At the LDA level, Pd6BC [P312, #149] (remark: doubtful: it includes the strain energy of another functional's geometry) shows an energy of mixing ΔE_mix (reference states: Pd3B and Pd3C, both in space group P6322) of 0.471 meV atom⁻¹.